First-principles data

compound; theory; remark; standard deviation over sites of the Fermi level, counted upwards from the conduction band minimum, at which the ion takes two electrons and parts into a neutral O vacancy and a distant ion (charge +1) [eV]
F-doped amorphous Ga-Zn-O (one F_O, Ga:Zn = 2:1); hybrid DFT (HSE06); "a learned potential made the glass; not checked against measurements"; 0.21
Cl occupying the oxygen site in amorphous 1:3:2 In-Ga-Zn oxide; DFT (r2SCAN); "a learned potential made the glass; not checked against measurements"; 0.24